DFT results

Sn$_{2}$InBi$_{3}$Se$_{8}$ (space group C2/m, #12) was studied in r²SCAN+rVV10, where its magnetization M equals 0.00 μ_B/atom. Within r²SCAN+rVV10, Bi$_{2}$LaI$_{4}$Br (space group P2$_{1}$/m, #11) is found to have a magnetization M of 0.00 μ_B/atom. NbLa$_{3}$Sb$_{5}$ (space group P6$_{3}$/mcm, #193) was studied in r²SCAN+rVV10, where its volumetric mass density equals 7.47 g cm⁻³, its energy relative to competing phases equals 42 meV atom⁻¹, its cohesive energy E$_{c}$ equals 4.80 eV atom⁻¹ and its DOS at E$_{F}$ equals 0.42 per eV per atom. Ru$_{2}$PaSi$_{2}$ (space group I4/mmm, #139) was studied in r2SCAN meta-GGA, where its volumetric mass density equals 9.90 g cm⁻³, its energy relative to competing phases equals -60 meV atom⁻¹, its cohesive energy E$_{c}$ equals 6.55 eV atom⁻¹ and its DOS at E$_{F}$ equals 0.61 per eV per atom. Th$_{3}$P$_{4}$ (space group I$\bar{4}$3d, #220) was studied in r2SCAN meta-GGA, where its magnetization M equals 0.00 μ_B/atom. Within r²SCAN+rVV10, MgTl$_{2}$Se$_{2}$ (space group P$\bar{3}$m1, #164) is found to have a computed band gap of 0.14 eV. Lu$_{2}$Si$_{2}$O$_{7}$ (space group C2/m, #12) was studied in r2SCAN meta-GGA, where its ε$_{∞}$ (r2SCAN) equals 3.10. Within r2SCAN meta-GGA, Al$_{4}$Nb (space group I4/mmm, #139) is found to have a mean atomic volume of 15.8 A^3/atom.